DFT results

| Crystal | Symmetry | Case | Functional | Remark | ΔEf [eV] |
|---|---|---|---|---|---|
| Al₅In₃P₈ | R3m | neutral Alᵢ center, 48-atom cell, μi = μi(pure element) | TM | doubtful: it includes the strain energy of another functional's geometry | 2.93 |
| Hf4CuZn3 | P4/mmm | neutral Cu-on-Hf antisite (14-fold site), 32-atom cell, from the pure elements | MACE-MPA-0 (machine-learned potential) | - | 0.35 |
| Al₆NP₄As | Pm | neutral V_Al center (site 4 of 6), 48-atom cell, μi = μi(pure element) | PBEsol+D3(BJ) | doubtful: it includes the strain energy of another functional's geometry | 4.55 |
| Zn₂Hg₂STe₃ | Cm | neutral V_Zn center (next to 4 Te), 32-atom cell, μi = μi(pure element) | optB88-vdW | doubtful: it includes the strain energy of another functional's geometry | 1.46 |
| RhIrMnHf | F4̄3m | neutral Hf_Rh center, 32-atom cell, μi = μi(pure element) | DFT-PBEsol | - | 1.66 |
| SnHfO₄ | Pmmm | neutral V_O center (next to 1 Hf and 2 Sn), 24-atom cell, μi = μi(pure element) | DFT-HSE06 | doubtful: it includes the strain energy of another functional's geometry | 4.68 |
| LaSr₂SbO₆ | P2₁/c | neutral V_Sr center, 40-atom cell, μi = μi(pure element) | SevenNet-0 (machine-learned potential) | - | 7.03 |
| PdPtTe₂Se₂ | Pc | neutral Te_Se center (next to 1 Pd, 2 Pt and 1 Te), 24-atom cell, μi = μi(pure element) | optB86b-vdW | doubtful: it includes the strain energy of another functional's geometry | -0.01 |
| ZnSn₃Cd₂O₆ | Cm | neutral Cuᵢ center, 24-atom cell, μi = μi(pure element) | rVV10 | doubtful: it relaxed to a cell whose proportions differ from the given one's by over 8% | 1.21 |
| InBa₃S₄Cl | I4/mcm | neutral Oᵢ center, 36-atom cell, μi = μi(pure element) | MACE-MPA-0 (machine-learned potential) | - | -1.31 |
| YbPtSb | F-43m | neutral N interstitial, 24-atom cell, from the pure elements | DFT-r2SCAN | - | 1.48 |
| CaTl2O4 | Cmcm | neutral Tl vacancy, 42-atom cell, from the pure elements | MACE-MPA-0 (machine-learned potential) | - | 3.89 |
| SnRhHf | P6̄2c | neutral Sn_Rh center (10-fold site), 36-atom cell, μi = μi(pure element) | DFT-PBEsol | - | 2.49 |
| MgC2O4 | P21/c | neutral O vacancy (2-fold site), 28-atom cell, from the pure elements | DFT-HSE06 | doubtful: it includes the strain energy of another functional's geometry | 5.00 |
| BiRhMg₂O₆ | R3 | neutral Bi_Mg center (site 2 of 2), 40-atom cell, μi = μi(pure element) | DFT-r2SCAN | - | 4.84 |
| Ba5Sb3 | P63/mcm | neutral Sb interstitial, 32-atom cell, Sb-rich | vdW-DF2 | doubtful: it includes the strain energy of another functional's geometry | -1.53 |
| Cd₅SSeTe₃ | Cm | neutral V_Cd center (next to 1 Se and 3 Te), 30-atom cell, μi = μi(pure element) | MS1 | doubtful: it includes the strain energy of another functional's geometry | 2.60 |
| Mg₂SeI₂ | - | neutral V_Mg center in a sheet, 35-atom cell, μi = μi(pure element) | SevenNet-0 (machine-learned potential) | - | 3.41 |
| ZnPtSc | Cmcm | neutral Pt_Sc center, 36-atom cell, μi = μi(pure element) | PET-OMAD-S (machine-learned potential) | - | 1.89 |
| Zr6AlC4 | P21/m | neutral C vacancy (site 1 of 2), 44-atom cell, from the pure elements | MACE-MPA-0 (machine-learned potential) | - | 1.93 |
| GaBa | P6₃/mmc | neutral Gaᵢ center, 24-atom cell, Ba-rich growth conditions | DFT-r2SCAN | doubtful | 0.87 |
| Mg2Au4AgZn | P4/mmm | neutral N interstitial, 32-atom cell, from the pure elements | DFT-r2SCAN | doubtful | 2.05 |
| GaZr₄GeC₂ | P6̄m2 | neutral V_C center, 32-atom cell, μi = μi(pure element) | DFT-r2SCAN | - | 3.43 |
| Ru₂YGeC | Cmcm | neutral Cᵢ center, 30-atom cell, μi = μi(pure element) | MS-PBEl | doubtful: it includes the strain energy of another functional's geometry | 1.79 |